DFT results

In-site Zn in free-standing InSe single layer was studied in DFT-HSE06, where its highest stable charge equals 1 e and its lowest stable charge equals -1 e.
Within transition-state theory with Eckart tunneling on CCSD(T)//ωB97X-D3(BJ), the gas-phase silylation Al(CH3)3 + SiHCl3 → Al(SiCl3)(CH3)2 + CH4 (remark: not checked against measurements) is found to have a log10 of the rate constant in cm³ molecule⁻¹ s⁻¹ (100 °C, high-pressure limit) of -31.9, a log10 of the rate constant in cm³ molecule⁻¹ s⁻¹ (200 °C, high-pressure limit) of -28.3, a log10 of the rate constant in cm³ molecule⁻¹ s⁻¹ (300 °C, high-pressure limit) of -25.9 and a log10 of the rate constant in cm³ molecule⁻¹ s⁻¹ (400 °C, high-pressure limit) of -24.2.
Within HSE06 on r2SCAN geometries, a Ga atom (bonded to 4 O; 3.08 Å from the defect) at interstitial H (charge -1; as a hydroxyl; nearest metals Zn at 2.5 Å, In at 2.7 Å, In at 2.7 Å, In at 2.9 Å and Ga at 3.1 Å) in amorphous In-Ga-Zn-O (In:Ga:Zn = 4:2:3) (remark: such values missed their lab check; a learned potential made the glass; it may ionize in a larger cell; metals trap two of the electrons, and in HSE06 such forms are almost never as stable as charge +1) is found to have a quadrupole coupling C_Q of ⁷¹Ga of -24.8 MHz.
perovskite-type SrTiO3 with 1 W on the Ti sublattice and 1 vacancy on the Sr sublattice per 4 formula units (most stable configuration found, fully relaxed, P1 symmetry, pseudocubic a ≤ b ≤ c) was studied in DFT (LDA) (remark: not checked against measurements), where its lattice constant a equals 3.818 Å, its lattice constant b equals 3.828 Å, its lattice constant c equals 3.896 Å, its volume per formula unit equals 56.93 Å³, its mean bond angle at the anions that join octahedra equals 169.6 degrees and its largest deviation of a cell angle from 90° equals 0.1 degrees.
Within transition-state theory on HSE06-D3(BJ)//r2SCAN+rVV10 with a CCSD(T) cluster correction, the etch step (*O)2SiF(OH) + HCl(g) → (*O)2SiClF + H2O(g) (HCl replacing OH) on geminal-silanol-terminated α-quartz SiO2(0001) (9.7 OH nm⁻²) (1.44 nm² supercell) (remark: r2SCAN+rVV10 missed its lab check on barriers) is found to have a log10 of the rate of crossing the barrier in s⁻¹ (from the gas at 1 Torr, per free site, 25 °C) of -17.3, a log10 of the rate of crossing the barrier in s⁻¹ (from the gas at 1 Torr, per free site, 250 °C) of -9.1, a log10 of the rate of crossing the barrier in s⁻¹ (from the gas at 1 Torr, per free site, 600 °C) of -4.7, a log10 of the rate constant of crossing the barrier in s⁻¹ (from the adsorbed state, 25 °C) of -11.0 and a log10 of the rate constant of crossing the barrier in s⁻¹ (from the adsorbed state, 250 °C) of -1.3.
Within ωB97M-V//ωB97X-D3(BJ), gaseous Ti(OEt) (name: ethoxotitanium) (remark: a ground state's spin is unsure) is found to have a Ti 3d share of the orbital emptied by vertical ionization of 81 %, a Ti 4s share of the orbital emptied by vertical ionization of 9 %, a share of the orbital emptied by vertical ionization that lies outside the free atoms' occupied shells of 7 % and a root-mean-square radius of the orbital emptied by vertical ionization of 1.2 Å.
A titanium vacancy complexed with an oxygen vacancy in anatase titanium(IV) oxide [I41/amd] (charge -1, spin 1/2, about Cs symmetry, nucleus: Ti with 6 O at 1.80 to 2.18 Å, 1.98 Å from the atom with the most spin, mean of 2 alike) was studied in DD-PBE0 on HSE06 geometries (remark: this charge is never the stable one), where its isotropic ⁴⁷Ti hyperfine coupling a equals 4.06 MHz, its axial ⁴⁷Ti hyperfine coupling b (A∥ = a + 2b) equals -0.16 MHz, its quadrupole coupling eQVzz/h of ⁴⁷Ti equals -15.4 MHz and its net spin on the atom (in its Voronoi cell) equals -0.027 electrons.
an interstitial carbon impurity at the asymmetric Σ75 (3 -4 0)/(2 -11 10) grain boundary with 52.2° misorientation in RuAl (CsCl structure) (position 3 in the MLIP stability order of 125 sites (most stable = 1), coverage of 0.75 solute atoms per nm²) was studied in DFT-PBEsol (remark: not checked against measurements), where its segregation energy from its most stable site in bulk RuAl (negative if bound) equals -1.44 eV.